First-principles data

| Compound | Symmetry | System | Method | Remark | Result |
|---|---|---|---|---|---|
| adsorbate-free Pt (111) facet | - | O atom (bonded to Ru) of intact adsorbed RuO4, surface concentration Γ = 0.94 nm⁻² | r2SCAN ΔSCF on r2SCAN+rVV10 geometries | its lab check passed, but had no case like this; a charge-transfer final state, so the main line may lie higher | core-level O 1s binding energy (from the Fermi level, calibrated to one measured line) 529.03 eV |
| amorphous indium gallium zinc oxide with an atomic ratio of In:Ga:Zn = 5:1:3 | - | O atom (bonded to 1 In, 1 Ga and 2 Zn; 3.71 Å from the defect) at interstitial H (charge -1; as H on metal; nearest metals Zn at 1.7 Å, Zn at 1.9 Å, In at 2.3 Å, Ga at 2.4 Å and Zn at 3.1 Å) | HSE06 on r2SCAN geometries | such values missed their lab check; a learned potential made the glass; usually not the lowest form at this charge | quadrupole coupling C_Q of ¹⁷O 2.15 MHz |
| Ge-doped AlSb (F-43m, 6.25% of Sb sites substituted, 1.1×10²¹ cm⁻³) | - | periodically repeated neutral impurity, at the pure host's r2SCAN+rVV10 lattice constants, SOC not included | LAK on r2SCAN geometries | the same calculation in HSE06 missed its lab check | optical effective mass of the holes 0.445 m_e; unscreened plasma energy 1.82 eV |
| alpha-Al2O3 | R-3c | interstitial Mo, charge +2, spin 1, about S6 symmetry, nucleus: Al with 6 O at 1.82 to 2.00 Å, 3.71 Å from the atom with the most spin, mean of 6 alike | PBEsol on HSE06 geometries | the isotropic part lacks core polarization | isotropic ²⁷Al hyperfine coupling a 4.57 MHz; axial ²⁷Al hyperfine coupling b (A∥ = a + 2b) 0.60 MHz |
| diffusion of silicon atoms along the Σ9 coincidence-site-lattice symmetric tilt boundary (221)[1-10] in fcc rhodium | - | - | DFT-PBEsol | the same calculation in r2SCAN missed its lab check | migration barrier of the pair of substitutional Si and a vacancy on Rh sites (along [1-10]) 0.80 eV; migration barrier of the pair of substitutional Si and a vacancy on Rh sites (along [11-4]) 1.62 eV; migration barrier of the Si interstitial or interstitialcy (along [1-10]) 0.86 eV; migration barrier of the Si interstitial or interstitialcy (along [11-4]) 2.88 eV |
| H* on Si-terminated MnP-type RhSi(011), axes b < a < c, pre-covered by 8.2 I/nm² | - | lateral cell area: 1.58 nm² | RPBE//rev-vdW-DF2 | the same calculation in rev-vdW-DF2 missed its lab check on clean surfaces | formation energy (against H2(g)) -0.02 eV; change in adsorption energy from the clean surface (positive if weaker) 0.20 eV |
| glassy Si4O5N2 | - | reaction Si-O + H2 → Si-H + H-O of one molecule with one Si-O bond, at a typical Si–O–Si linkage of 139°, breaking bond 1.65 Å, target Si bonded to 2 O and 2 N, leaving O to 2 Si | rev-vdW-DF2 on r2SCAN+rVV10 geometries | barely checked against measurements; a learned potential made the glass; probably about 0.2 eV too low, to judge by coupled cluster on molecules; the highest of 2 saddles | transition-state energy (relative to the free gas and the empty glass) 2.54 eV; activation barrier (from the molecule's lowest state beside the bond) 2.36 eV |
| single cobalt atom substituted into the ruthenium lattice 0.7 Å beneath the (10-10) face | - | - | rev-vdW-DF2 | - | height of Co above the clean surface's top atoms -0.75 Å; displacement of Co from the lattice site 0.06 Å; distance from Co to the nearest Ru 2.58 Å; Bader charge of Co 0.10 e; largest displacement of a host atom 0.03 Å |
| amorphous In-Ga-O with In:Ga = 1:5 | - | H atom (of a hydroxyl; nearest O at 0.982 and 1.81 Å; its O has Ga at 1.95 Å (which has 4 O), In at 2.23 Å (6 O); H at 2.26 Å) at an O vacancy holding two H (charge +2; as one H on metal and a hydroxyl; the missing O was bonded to 1 In and 2 Ga; nearest metals Ga at 1.8 Å, Ga at 1.9 Å, In at 2.3 Å, Ga at 3.1 Å and Ga at 3.3 Å) | DFT (r2SCAN) | such values missed their lab check, which had only other elements; a learned potential made the glass | quadrupole coupling C_Q of ²H 0.237 MHz; field-gradient asymmetry η 0.08 |
| protonolysis reaction MoOCl3(g) + N2H4(g) → MoO(NH2NH)Cl2(g) + HCl(g) | - | - | PBE0-D3(BJ)//ωB97X-D3(BJ) | the same calculation in ωB97M-V missed its lab check on activation energies; the saddle lies below the separated products | activation enthalpy at 298 K (from separated reactants, doublet path) -39.8 kJ/mol |
| Zn-doped AlP (F-43m, 6.25% of Al sites substituted, 1.5×10²¹ cm⁻³) | - | neutral dopants on a regular lattice, r2SCAN cell of the dopant-free crystal | DFT (r2SCAN) | not checked against measurements | change from spin-orbit coupling in the Fermi level's depth in the band (undoped host with as many holes in rigid bands) 0.019 eV |
| SiH2I2* → SiHI2* + H* on CoSi2(111), Si-terminated, 1.8 PF3 nm⁻² precoverage | - | lateral cell area: 1.12 nm² | harmonic transition-state theory on r2SCAN+rVV10//rev-vdW-DF2 | the same calculation in rev-vdW-DF2 missed its lab check on clean surfaces' barriers; any barrier to entering the layer is left out | log10 of the reaction probability per collision from the gas (300 °C, if the layer doesn't block it) -2.3 |
| pristine (10-10)-oriented slab of wurtzite-phase ZnO | - | surface Zn atom (bonded to 3 O, and to N of the adsorbate; 0.1 Å above the adsorbate-free surface's top heavy atom; one of 2 alike) beside the adsorbed product of the step Sn(NMe2)4 → Sn(NMe2)3* + NMe2*, surface concentration Γ = 0.75 nm⁻² | PBEsol ΔSCF on r2SCAN+rVV10 geometries | its lab check passed, but had no case like this; its calibration, in a metal, may not carry over; the product may have lower forms | core-level Zn 2p3/2 binding energy (from the vacuum level of the adsorbate-free surface, calibrated to one measured line) 1025.96 eV |
| (0001)-oriented wurtzite-type Al0.67Sc0.33N between Ru(0001) electrodes at zero bias | - | 8 cation planes thick, ordered alloy with zigzag chains of the rarer cation, hcp Ru strained to fit the film, abrupt single-domain model, with 2/3 N added for each outermost cation at its top interface, polarized toward the top interface, at the interface that the polarization points toward | r2SCAN+rVV10 | not checked against measurements | distance from the film's outermost cations to the electrode's first plane 3.00 Å; buckling of the electrode's first plane 0.14 Å; Bader charge of the nearer half of the electrode 3.30 e/nm²; mean Bader charge of the film's outermost N -1.80 e; greatest height of the film's N beyond its outermost cations 1.80 Å |
| BN | - | knocked-on nitrogen atom, hexagonal BN structure, bonded to 3 B, 192-atom cell at 0 K, at r2SCAN+rVV10's lattice, kicked about 3° off [-1010], 3° from pointing at a bonded neighbour, on a line that passes 0.1 Å from the B atom 1.4 Å ahead, one trajectory after a recoil of 88.7 eV | HSE06 on r2SCAN geometries | not checked against measurements | potential energy over the perfect crystal's (at the trajectory's highest frame) 61.34 eV |
| (101)-oriented alpha-cristobalite SiO2 with 4.9 Q3 Si-OH surface sites per nm² | - | band of the antisymmetric deformation of CH3 bonded to Si (6 modes per cell) at the reacting site before the step O-SiMe3* + ZrCl4 → O-ZrCl3* + SiMe3Cl (earlier: SiMe3(NMe2) binds at O-H and loses NMe2 as HNMe2), A_cell = 1.6 nm² | DFT-PBEsol | not checked against measurements; rough, from few k-points | infrared intensity (per cell, summed over both in-plane directions) 6.3 km/mol |